Na2LiPO4 (Pc) / r²SCAN / band gap temperature coefficient near 300 K at fixed lattice (r2SCAN phonons) -1.210 meV/K